CoPd2(1 0 0) [C2/m, no. 12], 9.7 Å film / PET-OMat-S (machine-learned potential) / surface energy: 1.8 J/m2
SrMgAgZn(11-20) [R3m, no. 160], 9.3 Å film / BEEF-vdW (remark: doubtful: it includes the strain energy of another functional's geometry) / surface energy: 0.6 J/m2
Ba3Au4(0 1 0) [Immm, no. 71], 11.7 Å film / HSE06 / calculated band gap: 0.0 eV
Zr4FeCu3 [P4/mmm, no. 123] / PET-OMat-S (machine-learned potential) / elastic constant C44: 35.34 GPa / Poisson's ratio (Hill average): 0.381 / longitudinal speed of sound in a polycrystal: 4.581 km/s / transverse speed of sound in a polycrystal: 2.009 km/s / elastic Debye temperature: 262.2 K
CsK4H5(1 1 0) [C2/m, no. 12], 11.5 Å film / HSE06 / ionization energy: 3.9 eV
ScIn2Ga3N6 [P3m1, no. 156], Ge substitutional on N (next to 3 Ga and 1 Sc), 1 in 24 / LDA (remark: doubtful) / net spin moment of the cell: 0.128 μB / largest spin moment on one atom: 0.030 μB
In3Ga2AlAs6 [P2, no. 3], Pb substitutional on In (site 2 of 2), 1 in 6 / HSE06 (remark: doubtful: it includes the strain energy of another functional's geometry) / substitution energy: 1.6 eV
Pb2Sn2S2TeSe [C2/m, no. 12] / HSE06 (remark: doubtful: the cells may differ in a second way, such as a distortion that only some of them made, so their differences needn't come from the stated change) / calculated band gap: 0.3 eV
CsHPtF6 [C2], neutral F interstitial, 36-atom cell / r²SCAN / net spin moment of the cell: 1 μB / largest spin moment on one atom: 0.253 μB
lithium peroxide(0 0 1) [Pnma, no. 62], 9.2 Å film / r²SCAN+rVV10 / ionization energy: 4.1 eV
Na3AgTe4O14 [C2/m] / SevenNet-0 (machine-learned potential) / transverse speed of sound in a polycrystal: 3.350 km/s / elastic Debye temperature: 468.9 K
Cd5S4Se(1 0 0) [I-4, no. 82], 9.3 Å film / r²SCAN / electron affinity: 4.6 eV